crystal  symmetry  case  method  remark  result
tetragonal Mg3GeS4  No. 121  -  DFT-PBEsol  -  lowest zone-centre optic mode frequency (negative when imaginary) 78.12 cm-1; ⟨ε∞⟩ 5.489; orientationally averaged refractive index in the long-wavelength limit 2.343; birefringence (ne − no) -0.063
rhombohedral MgPb4Se2Te3  No. 160  -  DFT-r2SCAN  -  calculated smallest valence-to-conduction band gap at the same k-point 1.040 eV
tetragonal Ga3La2Y  No. 123  -  MACE-MPA-0 (machine-learned potential)  without LO-TO splitting  top zone-centre optical mode 138 cm-1
tetragonal Pt2HfSi2  No. 139  -  DFT-HSE06  -  formation energy from the elements -0.9 eV per atom
trigonal Sc2GeSb2Te7  No. 164  (0001)-plane biaxial strain: +2%  DFT (LDA)  -  calculated smallest valence-to-conduction band gap at the same k-point 0.434 eV
cubic Pt3Ta  No. 221  in the TaRu3 lattice  BLYP  -  density of electronic states g(E) within roughly 0.2 eV on either side of the Fermi level 1.312 states/eV per atom; mean carrier speed at the Fermi energy 2.547 10⁵ m/s
theta-Al2O3  No. 12  -1.5% [010] uniaxial strain, lateral dimensions fixed  DFT-r2SCAN  -  ⟨dNN⟩ 1.779 Å; shortest Al–X distance (X in the first shell) 1.746 Å; maximum distance from Al to its first-shell neighbors 1.979 Å
tetragonal GaCu2Rh  No. 123  -  DFT-r2SCAN  -  formation energy from the elements -0.3 eV per atom
trigonal RuHfI6  No. 162  (0001)-plane biaxial strain: -1.5%  PET-MAD-S 1.6+D3(BJ) (machine-learned potential)  -  atomic volume 34 A^3/atom
monoclinic ordered PbCdS1.5Te0.5  No. 8  -  DFT-PBEsol  -  Debye temperature (elastic) 183.9 K
trigonal V2Cu2MgBaO8  No. 147  -  SCAN+rVV10  -  calculated smallest valence-to-conduction band gap at the same k-point 1.955 eV
orthorhombic VScO4  No. 63  -  PET-OMAD-S (machine-learned potential)  -  G_Hill 46.37 GPa; VRH Young's modulus 117.4 GPa; Poisson's ratio νH in the Hill approximation 0.267; longitudinal wave velocity of the polycrystalline aggregate 6.524 km/s; polycrystalline transverse sound velocity 3.681 km/s; Debye temperature (elastic) 519.4 K